According to r²SCAN+rVV10, cubic C(100) deposited on Ba₂TiO₄(101̄) has a minimum interfacial distance of 1.24 Å.
According to r²SCAN+rVV10 with dielectric-dependent hybrid r²SCAN band edges, ZnSnP₂(100)/InGaAs₂(001) [zincblende (100)] (remark: not checked against measurements) has a barrier height for holes going from ZnSnP₂ to InGaAs₂ of -0.27 eV and a barrier height for electrons going from InGaAs₂ to ZnSnP₂ of 0.92 eV.
According to r²SCAN+rVV10 with HSE06 band edges, the Ti(112̄0)/monolayer MoSSe (S side down) contact (remark: the sheet didn't stay whole; this method failed a lab check: a barrier's change between two contacts, against spectra) has a barrier height ΦBn of 1.154 eV and a barrier height ΦBp of 0.793 eV.
According to r²SCAN+rVV10, a film of In(101) on ζ-Fe2N-structured V₂C(110) has a W_sep of 2.72 J/m^2, a work of adhesion (lesser of the work of separation and twice the metal surface energy) of 1.03 J/m^2, a Young's contact angle of 0 deg and an equilibrium interface separation deq of 1.59 Å.
According to r²SCAN+rVV10, NbGe₂(101̄0) deposited on CaH₂(100) (remark: this method failed a lab check: work of separation) has a W_sep of 1.52 J/m^2.
According to r²SCAN with HSE06 band edges, VRh on 3C-SiC(110) (remark: this method failed its lab check) has a barrier height ΦBn of 0.47 eV and a barrier height ΦBp of 1.76 eV.
According to r²SCAN+rVV10, Er(0001) deposited on Gd₂O₃(110) has a minimum interfacial distance of 2.11 Å and an interfacial dipole energy of 2.32 eV.
At the r²SCAN with HSE06's opening level, amorphous SiO2/largely crystalline HfO2 with an oxide layer of 50% Mo and 50% Zr (remark: a learned potential made the glass) shows a theoretical Eg(slab) of 3.401 eV.
At the r²SCAN+rVV10 level, TaB₂(101̄2) deposited on BaAu₂P₄(011) shows a minimum interfacial distance of 2.31 Å and an interfacial dipole energy of -0.50 eV.
According to r²SCAN+rVV10, the Os(0001)/monolayer PtSe₂ contact has an unrelaxed work of separation W_sep of 1.728 J/m^2, an interfacial separation d_int of 2.359 Å, a work function Φ of the contact of 5.501 eV and a vacuum level with the sheet relative to that without it of -0.423 eV.
According to r²SCAN+rVV10 with HSE06 band edges, a NbC(100)/B₆P(101̄1) stack (remark: this method failed a lab check: a barrier's change between two metals on one substrate) has a barrier height ΦBn of 1.57 eV and a barrier height ΦBp of 1.64 eV.
At the DFT (r2SCAN) level, the interface between largely disordered Cr₃Y and a-HfO₂, with 2 interfacial O atoms per nm² (remark: a learned potential made the glass; this method failed its lab check) shows an effective gate work function φm,eff of 3.386 eV.
At the r²SCAN+rVV10 level, cubic TaN(100) deposited on Ni₂In₃(011̄1) shows a W_sep of 1.66 J/m^2, a minimum interfacial distance of 1.98 Å and a contact potential of -1.17 eV.
At the r²SCAN+rVV10 level, Bi₂S₃(100) deposited on YInO₃(112̄0) shows a W_sep of 0.52 J/m^2, a minimum interfacial distance of 2.27 Å and an interfacial dipole energy of 0.15 eV.
According to r²SCAN+rVV10 with HSE06 band edges, ZrSe₂/HfSe₂ bilayer has a barrier height for electrons going from HfSe₂ to ZrSe₂ of -0.154 eV.
According to r²SCAN+rVV10, Ag₂O(110) deposited on NaI(100) has a W_sep of 0.75 J/m^2, a minimum interfacial distance of 2.21 Å and an interfacial dipole energy of -0.42 eV.
According to r²SCAN+rVV10 with HSE06 band edges, Pnma SrTa2O6(100) on R-3c LaAlO3(10-14) has a barrier height for holes going from SrTa₂O₆ to LaAlO₃ of -0.62 eV and a barrier height for electrons going from LaAlO₃ to SrTa₂O₆ of -1.06 eV.
According to r²SCAN with HSE06 band edges, diamond(111) with an YSn₃ overlayer (remark: this method failed its lab check) has a barrier height ΦBn of 4.07 eV and a barrier height ΦBp of 1.23 eV.
At the r²SCAN+rVV10 level, Cr(110) on Sc2Si2O7(111) (thortveitite structure) (remark: the interface didn't stay intact; this method failed a lab check: a work of adhesion's change between two substrates) shows a W_sep of 1.64 J/m^2, a work of adhesion (lesser of the work of separation and twice the metal surface energy) of 1.64 J/m^2 and a Young's contact angle of 118 deg.
According to r²SCAN+rVV10, Ca₄P₂O(001) deposited on Sr₂Si(100) has a W_sep of 1.00 J/m^2, a minimum interfacial distance of 2.89 Å and an interfacial dipole energy of 0.42 eV.
According to r²SCAN+rVV10, Sr(0001) deposited on Ti₅Si₃(0001) has a W_sep of 1.99 J/m^2, a minimum interfacial distance of 3.24 Å and a contact potential of -1.62 eV.
According to r²SCAN+rVV10 with HSE06 band edges, SrWO₄(001)/BaSrTi₂O₆(110) [perovskite (100)] has a barrier height for holes going from SrWO₄ to BaSrTi₂O₆ of -1.87 eV and a barrier height for electrons going from BaSrTi₂O₆ to SrWO₄ of 0.78 eV.
At the r²SCAN+rVV10 with HSE06 band edges level, a Cr(100)/Te(101̄0) stack (remark: this method failed a lab check: a barrier's change between two metals on one substrate) shows a barrier height ΦBn of 0.23 eV and a barrier height ΦBp of 0.18 eV.
According to DFT (r2SCAN), Ge on (001)-oriented Si₀.₂₅Ge₀.₇₅ with N occupying Ge or Si lattice sites at the interface (1.59×10¹⁴ cm⁻²) (remark: another sort of site lies lower; the alloy is an ordered stand-in) has a segregation energy E_seg from the Si₀.₂₅Ge₀.₇₅ interior of -0.01 eV, an E(impurity at interface) − E(impurity in bulk Ge) of -0.17 eV and an energy of transfer from bulk Si₀.₂₅Ge₀.₇₅ to bulk germanium of 0.16 eV.